| Formula | Case | Functional | Remark | Nuclear quadrupole coupling constant C_Q of ¹⁷O [MHz] |
|---|---|---|---|---|
| amorphous InGaZnO4 | O atom (bonded to 3 Ga and 1 Zn; 3.19 Å from the defect) at an O vacancy holding one H (charge -1; as H on metal; the missing O was bonded to 2 In and 1 Zn; nearest metals In at 2.0 Å, In at 2.1 Å, Zn at 2.4 Å, Ga at 2.8 Å and Ga at 2.9 Å) | HSE06 on r²SCAN geometries | such values missed their lab check; a learned potential made the glass; metals trap two of the electrons, and in HSE06 such forms are almost never as stable as charge +1 | 3.47 |